DFT results

According to r²SCAN+rVV10, the etch step F2(g) → F (on a further Si and a further Si) + F (on the site's neighbour Si), with the surface's Si-Si parted (the first reaction of F2 near the C-Si back bond of (*Si)2(*SiF)CF; C in place of the reacting Si atom) on F-terminated Si(100)-(2×1) (one F per dimer atom) (1.18 nm² cell) has a ZPE correction to Ea (adsorbed state → TS) of -0.02 eV, a ZPE(TS) − ZPE(separated reactants) of 0.00 eV, a ΔE_ZPE of adsorption into the pre-reaction state of 0.03 eV and a ZPE correction to the reaction energy (separated reactants → product) of 0.06 eV.
According to r²SCAN+rVV10, the etch step (*O)3Si(OCH3) + HCl(g) → (*O)3SiCl + CH3OH(g) (HCl replacing OCH3) on low-cristobalite SiO2(101) carrying 4.9 single silanol (≡Si–OH) sites per nm² (1.63 nm² cell) has a ZPE correction to Ea (adsorbed state → TS) of 0.10 eV, a ZPE(TS) − ZPE(separated reactants) of 0.15 eV, a ΔE_ZPE of adsorption into the pre-reaction state of 0.06 eV and a zero-point energy correction to the reaction energy from separated reactants to separated products of 0.08 eV.